Ge2SbGaTe5 [P3m1] was studied in r2SCAN (remark: doubtful: it includes the strain energy of another functional's geometry), where its heat of formation equals -0.09 eV atom⁻¹. Cd7S3Se2Te2 [No. 44] was studied in PBE, where its heat of formation equals -0.56 eV atom⁻¹. Within PBEsol, GeTiO4 [No. 65] is found to have a heat of formation of -2.42 eV atom⁻¹. Mo2W [No. 139] was studied in PET-OMAD-S (machine-learned potential), where its heat of formation equals 0.00 eV atom⁻¹.